Simulation summary

When one impact of a neutral 25 eV Kr atom on reconstructed F-terminated amorphous SiO2 (impinging along the normal, aimed 0.1 Å from the highest Si, with the line 0.89 Å from an F atom 0.8 Å over the top and 0.10 Å from an Si atom 0.4 Å under the top, surface at 0 K) is calculated with RPBE on r²SCAN geometries (remark: not checked against measurements; one trajectory, not a mean; a learned potential made the glass), the lasting energy change (of the relaxed slab and whatever left it, at rest, over the untouched slab and the free projectile) is 5.89 eV.